According to r2SCAN+rVV10, the etch step (*Si)3Si(OH) + HF(g) + H2O(g) → (*Si)3SiF + H2O(g) + H2O(g) (HF replacing OH, with H2O as the proton's relay) on OH-terminated Si(111) (one OH per top-layer Si) (supercell cross-section 1.15 nm²) (remark: its k-points omit Γ, so the gap may be too wide) has a slab HOMO energy vs. vacuum before the reaction step of -4.56 eV, a lowest unoccupied orbital energy of the initial slab on the absolute vacuum scale of -3.26 eV, a vacuum-referenced energy of the slab's highest occupied state after reaction and desorption of any volatile product of -4.77 eV and a lowest unoccupied energy level of the slab relative to vacuum after the reaction step and removal of any gaseous product of -3.46 eV.

At the r2SCAN+rVV10 level, the reaction N-GaEt2* + N2H4 → N-GaEt(NHNH2)* + C2H6 (co-reactant's ligand exchange; following N-H* + GaEt3 → N-GaEt2* + C2H6; the grafted Ga is bonded to one N and one NH2 of the surface) on β-Si3N4(0001) with respective NH2 and NH surface densities of 6.0 and 6.0 nm⁻² (slab area 1.50 nm² per cell) shows a slab HOMO energy vs. vacuum before reaction of -4.59 eV, a position of the initial slab's lowest empty electronic state relative to E_vac of -0.75 eV, a vacuum-referenced highest occupied level of the reacted slab once any volatile product has desorbed of -4.24 eV and a slab LUMO energy relative to vacuum after the reaction step (any gaseous product removed) of -0.72 eV.

According to r2SCAN+rVV10, the reaction I* + H* → HI(g) (recombinative desorption) at neighbouring atoms of two dimers in one row (Si-I and Ge-H) on otherwise clean Si(001) 2×1 (slab area 2.36 nm² per cell) (remark: its k-points omit Γ, so the gap may be too wide) has a slab HOMO energy vs. vacuum before reaction of -5.29 eV and a position of the initial slab's lowest empty electronic state relative to E_vac of -4.71 eV.

At the r2SCAN+rVV10 level, the etch step (*Ge)SiH2(OH) + HF(g) → *GeH + SiH2F(OH)(g) (HF breaking the last Si-Ge back bond) on H-terminated Ge(111) (one H per surface Ge atom) (supercell cross-section 1.25 nm²) (remark: its k-points omit Γ, so the gap may be too wide) shows a slab HOMO energy vs. vacuum before the reaction step of -4.84 eV, a lowest unoccupied orbital energy of the initial slab on the absolute vacuum scale of -3.36 eV and a vacuum-referenced energy of the slab's highest occupied state after reaction and desorption of any volatile product of -4.69 eV.

According to r2SCAN+rVV10, the reaction Sn (adatom) + Al (top layer) → Sn (top layer) + Al (adatom) (incorporation of an adatom) on clean AlAs(110) slab (slab area 1.36 nm² per cell) (remark: its k-points omit Γ, so the gap may be too wide) has a highest occupied level of the slab (with Sn as an adatom, relative to vacuum) of -5.16 eV, a lowest unoccupied level of the slab (with Sn as an adatom, relative to vacuum) of -3.90 eV, a highest occupied level of the slab (with Sn in the top layer, and the Al atom that it displaced as an adatom nearby, relative to vacuum) of -5.38 eV and a lowest unoccupied level of the slab (with Sn in the top layer, and the Al atom that it displaced as an adatom nearby, relative to vacuum) of -3.67 eV.

According to r2SCAN+rVV10, the reaction B-O-H* + AlMe3 → B-O-AlMe2* + CH4 (next cycle's ligand exchange; following O-H* + BCl3 → O-BCl2* + HCl and then O-BCl2* + H2O → O-BCl(OH)* + HCl and then O-BCl(OH)* + H2O → O-B(OH)2* + HCl; the grafted B is bonded to one O of the surface) on (101) surface of α-cristobalite SiO2 with 4.9 Q³ silanols per nm² (slab area 1.63 nm² per cell) (remark: other bonds change too) has a vacuum-referenced highest occupied level of the reacted slab once any volatile product has desorbed of -6.38 eV, a slab LUMO energy relative to vacuum after the reaction step (any gaseous product removed) of -1.61 eV and a reaction-induced change in the cell's outward surface dipole, with any gaseous byproduct removed, relative to the surface before the step of -0.19 e Å.

At the r2SCAN+rVV10 level, the reaction O-TiCl3* + H2O → O-TiCl2(OH)* + HCl (co-reactant's ligand exchange; following O-H* + TiCl4 → O-TiCl3* + HCl; the grafted Ti is bonded to one O and two OH of the surface) on hydroxylated α-Al2O3(0001), with 15.3 bridging OH per nm² (1.37 nm² cell) shows a slab HOMO energy vs. vacuum before reaction of -7.06 eV, a position of the initial slab's lowest empty electronic state relative to E_vac of -4.18 eV, a vacuum-referenced highest occupied level of the reacted slab once any volatile product has desorbed of -6.68 eV and a slab LUMO energy relative to vacuum after the reaction step (any gaseous product removed) of -3.34 eV.

According to r2SCAN+rVV10, the reaction O-Sn(OMe)3* + H2O → O-Sn(OH)(OMe)2* + MeOH (co-reactant's ligand exchange; following O-H* + Sn(OMe)4 → O-Sn(OMe)3* + MeOH; the grafted Sn is bonded to one O and one OH of the surface) on hydroxylated rutile SnO2(110), with 4.7 terminal OH and 4.7 bridging OH per nm² (1.29 nm² cell) (remark: sensitive to the slab's thickness; the starting surface has a lower form) has a slab HOMO energy vs. vacuum before reaction of -6.41 eV, a position of the initial slab's lowest empty electronic state relative to E_vac of -5.22 eV and a change in the supercell dipole moment along the outward surface normal from the pre-reaction surface to the TS of 0.16 e Å.

According to r2SCAN+rVV10, the reaction O-H* + InMe3 → O-InMe2* + CH4 (first ligand exchange) on OH-functionalized amorphous HfO2 (6.7 groups/nm²) (slab area 1.19 nm² per cell) (remark: one patch of a glass that a learned potential made) has a vacuum-referenced highest occupied level of the reacted slab once any volatile product has desorbed of -5.74 eV, a slab LUMO energy relative to vacuum after the reaction step (any gaseous product removed) of -1.44 eV and a reaction-induced change in the cell's outward surface dipole, with any gaseous byproduct removed, relative to the surface before the step of 0.02 e Å.

According to r2SCAN+rVV10, a neutral As atom on Si's site in hydrogen-covered (11-20) surface of 4H-SiC (slab area 1.07 nm² per cell) (remark: its k-points omit Γ, so the gap may be too wide) has a highest occupied level of the slab (with As in the third atomic layer, relative to vacuum) of -2.14 eV, a lowest unoccupied level of the slab (with As in the third atomic layer, relative to vacuum) of -2.04 eV, a highest occupied level of the slab (with As in the fourth atomic layer, relative to vacuum) of -2.19 eV and a lowest unoccupied level of the slab (with As in the fourth atomic layer, relative to vacuum) of -2.09 eV.

According to r2SCAN+rVV10, the reaction H2 → H* + H* (dissociative adsorption) on bare wurtzite ZnO(10-10) (slab area 1.34 nm² per cell) has a slab HOMO energy vs. vacuum before reaction of -5.91 eV, a position of the initial slab's lowest empty electronic state relative to E_vac of -4.68 eV and a change in the supercell dipole moment along the outward surface normal from the pre-reaction surface to the TS of 0.06 e Å.

According to r2SCAN+rVV10, the reaction PH3(g) → PH2* + H* (dissociative adsorption) at the two atoms of one dimer (bare As and bare As) on clean AlAs(001)-c(4×4)β (the dimer is the middle one of its block, 1.28 nm² cell) (remark: its k-points omit Γ, so the gap may be too wide) has a slab HOMO energy vs. vacuum before reaction of -5.33 eV and a position of the initial slab's lowest empty electronic state relative to E_vac of -4.15 eV.

According to r2SCAN+rVV10, the etch step HCl(g) → Cl (on 1 Zr) + H (on 1 O) (HCl splitting its H-Cl bond, starting over Zr and O) on fluorinated monoclinic ZrO2(001), with 7.5 bridging F per nm² (supercell cross-section 1.07 nm²) has a slab HOMO energy vs. vacuum before the reaction step of -8.13 eV, a lowest unoccupied orbital energy of the initial slab on the absolute vacuum scale of -3.71 eV and a μ⊥(products adsorbed) − μ⊥(initial surface) per cell, positive toward the vacuum of -0.16 e Å.

According to r2SCAN+rVV10, the reaction As(CH3)3(g) → As(CH3)2* + CH3* (dissociative adsorption; As(CH3)2 goes to the P atom and CH3 to the In atom) at two bonded surface atoms (bare In and bare P) on clean InP(110) slab (slab area 1.47 nm² per cell) (remark: its k-points omit Γ, so the gap may be too wide) has a slab HOMO energy vs. vacuum before reaction of -5.61 eV and a position of the initial slab's lowest empty electronic state relative to E_vac of -3.66 eV.

According to r2SCAN+rVV10, the etch step NF3(g) → 3 F (each on 1 Ga) + N (on 1 N), which frees N2, with the surface's Ga-N formed, and Ga-N and Ga-N parted (NF3 breaking its N-F bond) on bare (10-10) surface of GaN (supercell cross-section 0.99 nm²) has a slab HOMO energy vs. vacuum before the reaction step of -5.88 eV, a lowest unoccupied orbital energy of the initial slab on the absolute vacuum scale of -3.96 eV and a Δμz per cell (TS − initial surface, z pointing out of the surface) of 0.21 e Å.

According to r2SCAN+rVV10, the reaction AlCl3(g) → AlCl2* + Cl* (dissociative adsorption; AlCl2 goes to the N atom and Cl to the Al atom) at two bonded surface atoms (bare Al and bare N) on clean AlN(11-20) (1.07 nm² cell) (remark: its k-points omit Γ, so the gap may be too wide) has a slab HOMO energy vs. vacuum before reaction of -6.06 eV and a position of the initial slab's lowest empty electronic state relative to E_vac of -2.03 eV.

According to r2SCAN+rVV10, the reaction O-SiH(NMe2)2* + H2O → O-SiH(NMe2)(OH)* + HNMe2 (co-reactant's ligand exchange; following O-H* + SiH(NMe2)3 → O-SiH(NMe2)2* + HNMe2; the grafted Si is bonded to one O of the surface) on OH-functionalized amorphous InGaZnO4 (6.9 groups/nm²) (slab area 1.16 nm² per cell) (remark: one patch of a glass that a learned potential made) has a slab HOMO energy vs. vacuum before reaction of -5.55 eV, a position of the initial slab's lowest empty electronic state relative to E_vac of -3.71 eV, a vacuum-referenced highest occupied level of the reacted slab once any volatile product has desorbed of -5.57 eV and a slab LUMO energy relative to vacuum after the reaction step (any gaseous product removed) of -3.78 eV.

At the r2SCAN+rVV10 level, a neutral In atom on Si's site in P-capped Si(001)-2×1, clean (slab area 2.36 nm² per cell) (remark: includes a rearrangement of the surface; its k-points omit Γ, so the gap may be too wide) shows a highest occupied level of the slab (with In in the third atomic layer (under a dimer row), relative to vacuum) of -5.66 eV and a lowest unoccupied level of the slab (with In in the third atomic layer (under a dimer row), relative to vacuum) of -5.34 eV.

At the r2SCAN+rVV10 level, the etch step *GaF3 + *O + HF(g) + H2O(g) → *GaF3-F + *O-H + H2O(g) (HF splitting its H-F bond over GaF3 and O, with H2O as the proton's relay) on fluorine-terminated β-phase Ga2O3(010), terminal F 2.9 nm⁻², bridging F 8.7 nm⁻² (supercell cross-section 1.37 nm²) (remark: the surface is metastable, as it has a lower form) shows a slab HOMO energy vs. vacuum before the reaction step of -8.95 eV, a lowest unoccupied orbital energy of the initial slab on the absolute vacuum scale of -5.68 eV, a vacuum-referenced energy of the slab's highest occupied state after reaction and desorption of any volatile product of -9.42 eV and a lowest unoccupied energy level of the slab relative to vacuum after the reaction step and removal of any gaseous product of -6.09 eV.

According to r2SCAN+rVV10, a neutral As atom on N's site in clean AlN(11-20) slab (slab area 1.07 nm² per cell) (remark: its k-points omit Γ, so the gap may be too wide) has an energy of the highest occupied slab level, As in the top atomic layer, vacuum-referenced of -6.00 eV, a lowest unoccupied state of the slab with As in the first atomic layer, relative to E_vac of -2.33 eV, an energy of the highest occupied slab level, As in the second atomic layer, vacuum-referenced of -5.29 eV and a bottom of the unoccupied states of the slab with As in the second atomic layer, relative to the vacuum level of -2.21 eV.

According to r2SCAN+rVV10, the etch step (*C)3SiH + H2O2(g) → (*C)2SiH(OH) + *C(OH) (H2O2 breaking the Si-C back bond) on H/4H-SiC(0001) at a coverage of one H on every surface Si site (supercell cross-section 0.98 nm²) (remark: on the hexagonally stacked one of this polytype's two terraces) has a slab HOMO energy vs. vacuum before the reaction step of -6.13 eV and a lowest unoccupied orbital energy of the initial slab on the absolute vacuum scale of -3.29 eV.